Simulation summary

Compound  Symmetry  Theory  Result
Bi6ScNb3O18  P1  r²SCAN shifted to the HSE06 gap  long-wavelength index of refraction 2.30; ion-clamped dielectric constant 5.31; refractive index n (λ = 589 nm) 2.38; long-wavelength birefringence 0.058; Δn at 589 nm 0.068; Abbe's number 24
ZnMo2O4  Fd-3m  r²SCAN+U shifted to the HSE06 gap  long-wavelength index of refraction 2.25; ion-clamped dielectric constant 5.06; refractive index n (λ = 589 nm) 2.34; lowest photon energy with direct absorption coefficient α_dir ≥ 1 μm⁻¹ 3.09 eV; theoretical absorption edge offset above Eg 0.65 eV; lowest photon energy with direct absorption coefficient α_dir ≥ 10 μm⁻¹ 3.76 eV